With r2SCAN on HSE06 geometries, we obtain for Mn on Ga's site next to Zn on Ga's site in wurtzite GaN in P63mc (charge +1, spin 1, about Cs symmetry, nucleus: Mn with 4 N at 1.75 to 1.83 Å, part of the defect and with the most spin) (remark: not checked against measurements) a quadrupole coupling eQVzz/h of ⁵⁵Mn of 8.56 MHz.